Simulation summary

r²SCAN+rVV10 run on Mg2TeS [I-42d] finished: calculated density = 3.16 g cm⁻³, signed distance to the hull of all other phases (positive above) = 55 meV/atom, atomization energy per atom = 3.61 eV/atom
HSE06 with spin-orbit coupling where it matters, averaged at 300 K, over all directions run on AgIn3As2Se2 [P-4m2] finished: ⟨mh*⟩ (HSE06) = 0.60 mₑ